At the r2SCAN+rVV10 level, a free-standing (011) film of 8 cation layers cut from polar orthorhombic (Pca21) Hf0.5Zr0.5O2 (polar axis c, Hf and Zr in alternate planes, with 1 × (3 O replaced by 2 N) on each face per 37 Å² cell) (remark: not checked against measurements; includes the effect of the field from its faces' net charge) shows an excess stress per face along the cell's 5.25 Å edge (positive if tensile) of -0.32 N/m, an excess stress per face perpendicular to the cell's 5.25 Å edge (positive if tensile) of 3.68 N/m and a magnitude of the shear excess stress per face along the cell's 5.25 Å edge of 0.33 N/m.